Simulation summary

2H-WSe2:Br (P63/mmc, [Br] = 5.0×10²⁰ cm⁻³, 1.56% of Se sites), layered bulk, neutral dopants in a periodic supercell, undoped r2SCAN+rVV10 lattice parameters, without SOC; TASK on r2SCAN+rVV10 geometries (remark: not checked against measurements; its carriers are neither clearly free nor bound); energy of the conduction-band valley at fractional position 0.25 along the K→H line relative to the conduction-band minimum, undoped host 0.096 eV; energy depth of the K valence valley under the valence band edge, undoped host 0.222 eV; doping-induced change in the depth of the K valence valley below the VBM -0.011 eV
SiH3Cl(ads) → SiH3(ads) + Cl(ads) on TaSi2(10-12) (Si termination, I precoverage 6.5 nm⁻²), supercell area of 1.53 nm²; RPBE//rev-vdW-DF2 (remark: the surface itself rearranges; the layer rearranges into a higher form than its reference, and a lower one may exist; an adsorbed state may be short-lived; the barrier may be far too high, as the path may not begin at the reactant's lowest pose; the search may have missed a lower arrangement of the layer); Ea,rev (from separately adsorbed products) 0.72 eV
gaseous YCl3(OH2), name: aquatrichloroyttrium; binary-encounter-Bethe (BEB) theory on G0W0 levels//ωB97X-D3(BJ) (remark: not checked against measurements); peak electron-impact total ionization cross section (TICS) 17.3 Å²; energy of the electron-impact ionisation cross-section maximum 70 eV
rhombohedral perovskite lanthanum aluminium oxide, nitrogen-for-oxygen substitution; DD-RSH-CAM (remark: a further charge may be stable; this method missed its lab check); maximum stable charge state, q_max 3 e; lowest value of q among the stable charge states -1 e
reaction HI* → H* + I* on Ru(0001) precovered with 1.3 cod per nm², 1.59 nm² cell, cod: 1,5-cyclooctadiene; rev-vdW-DF2 (remark: this method missed its lab check on clean surfaces' barriers; the saddle is mainly another motion than the bond's breaking); transition-state energy relative to the adsorbed reactant 0.18 eV; Ea,rev (from separately adsorbed products) 2.55 eV
clean Ir(111) surface, band of the scissor of CH2 bonded to C and Zn (one mode per cell) at the reacting site before the step ZnEt* → Zn* + Et* (earlier: ZnEt2 dissociates at its bond to Et), 1.0 nm² surface cell; rev-vdW-DF2 (remark: not checked against measurements); IR intensity per cell with the field normal to the surface 0.8 km/mol
SiO2/Si0.5Ge0.5(001) strained to Si, Si dangling bond (backed by two Si and one Ge, a centre of the Pb family) near the interface, 0.9 Å into the Si0.5Ge0.5 from interface 1, total charge 0, reaction: Si• + HF → Si-F + H; r2SCAN+rVV10 (remark: one path at one site in one model; the released atom ends up bonded, not free; an end point may not be fully relaxed; not checked against measurements); initial-state energy relative to the isolated neutral dangling bond and gas-phase HF -0.46 eV
parallel CdI2-type ZnBr2-on-ZrS2 bilayer in AbC AbC registry, registry given bottom first, anions in caps, strained to a shared lattice constant a; rev-vdW-DF2 (remark: not checked against measurements); potential step (top vacuum minus bottom vacuum) 95.4 mV; rigid-layer shear mode frequency 16.7 cm⁻¹; LB mode frequency (rigid-layer approximation) 34.3 cm⁻¹
extra H atom at an interstitial site near the amorphous La2O3/amorphous HfO2 interface, amorphous HfO2 layer, 2.6 Å away from interface 1, bonded to 1 oxygen when the charge is +1, and to 1 hafnium and 2 lanthanum when it is -1; r2SCAN (remark: one site in one model; shallow levels aren't counted; its depth differs with its charge); preferred charge state for a Fermi level at the valence band top of amorphous La2O3 1 e; equilibrium defect charge in the n-type limit, EF = EC of amorphous La2O3 -1 e
wurtzite gallium mononitride, aluminum-manganese pair (Al(Ga)–Mn(Ga)), spin-3/2 center with charge +1 and roughly C1 symmetry; DD-PBE0 on HSE06 geometries; net unpaired spin on all aluminum atoms combined 0.01 electrons; net unpaired spin on all gallium atoms combined 0.10 electrons; net unpaired spin on all manganese atoms combined 3.00 electrons; net unpaired spin on all nitrogen atoms combined -0.11 electrons
In-Zn-O in the amorphous phase (In:Zn at. ratio 1:1), O atom (bonded to 2 In and 2 Zn; 2.87 Å from the defect) at an O vacancy holding two H (charge 0; as two H on metals; the missing O was bonded to 3 In; nearest metals In at 1.9 Å, In at 2.3 Å, In at 2.4 Å, Zn at 3.2 Å and Zn at 3.3 Å); r2SCAN (remark: such values missed their lab check; a learned potential made the glass; includes a lasting rearrangement of the glass); ¹⁷O QCC (C_Q) 1.97 MHz; electric-field-gradient (EFG) asymmetry η 0.69
CuAu-type In0.5Ga0.5As, gold interstitial, atomically ordered alloy, minimum-energy site along the migration pathway; r2SCAN (remark: a rival form or path lies close; not checked against measurements); min eig(Pij), elastic dipole tensor, q = +1, EF − E_VBM = 0 (positive for expansion) 7.6 eV; P2 (principal elastic dipole components ordered P1 ≤ P2 ≤ P3, positive = expansive), q = +1, EF = E_VBM 13.9 eV; most positive principal value of the elastic dipole tensor for charge state +1, Fermi level pinned at the VBM (positive for an expansive defect) 17.1 eV
ionization of [Au(CH3N5)(OH)(H2O)2]²⁺ in water to H⁺ and the conjugate base [Au(CH3N5)(OH)2(H2O)]⁺, ligand, in any protonation state: 5-aminotetrazolate; ωB97M-V/C-PCM//B3LYP-D4 with no outer waters and a literature proton hydration energy (remark: the same calculation in ωB97M-V/SMD missed its lab check); acidity constant pK_a at 25 °C -15.3
bare NiSi (010) substrate (Pnma axes, b < a, c), S atom (in F2S; bonded to 2 F, and to Ni of the surface) of reacted SF4 (split into F2S (on Ni) and 2 × F (on Si)), adsorbate coverage of 0.89 per nm²; PBEsol ΔSCF on r2SCAN+rVV10 geometries (remark: its lab check passed, but had no case like this; the thin slab distorts; the surface is metastable, as it has a lower form; other products may be lower); S 2p3/2 BE (vs. EF, one-point calibration to experiment) 164.82 eV
a shorted capacitor of polar (Pca21) Hf0.5Zr0.5O2 (001) between O-ended RuO2(100) electrodes, 8 cation planes thick, ordered alloy, rutile RuO2 strained to fit the film, abrupt single-domain model, polarization counted from cubic fluorite, with 1/2 O removed and 1/2 N added for each outermost cation at its top interface, polarized toward the top interface, planes counted from the interface that the polarization points away from; r2SCAN+rVV10 (remark: not checked against measurements; an electrode reconstructed; the film became distorted at an interface); average atoms-in-molecules (AIM) charge per cation in cation layer 1 2.65 e; average atoms-in-molecules (AIM) charge per cation in cation layer 2 2.67 e; average atoms-in-molecules (AIM) charge per cation in cation layer 3 2.68 e; average atoms-in-molecules (AIM) charge per cation in cation layer 4 2.67 e; average atoms-in-molecules (AIM) charge per cation in cation layer 5 2.67 e; average atoms-in-molecules (AIM) charge per cation in cation layer 6 2.67 e
Ta-N bond cleavage of TaO(OH)2-NHTaO(OH)2 by aqueous HO2⁻ with retention of its O-O bond, as a cluster model of the oxidised surface of a nitride of Ta, with 3 extra explicit water molecules and 1 M etchant, route where the new group first attaches to the metal; r2SCAN-D4/SMD//B3LYP-D4 (remark: this method missed its lab check; the metal has fewer neighbors than in many solids, so may react far more easily than its film; the metal may hold too few waters; ωB97M-V's barriers on metals are below measured ones; forms with a further bridge, which can be much lower, were left out); Gibbs energy of activation at 25 °C taken as the largest increase from the reactants or any preceding minimum 60.1 kJ/mol; decadic logarithm of the Eyring–Polanyi rate per bond in s⁻¹ at 25 °C with etchant at 1 mol dm⁻³ 2.3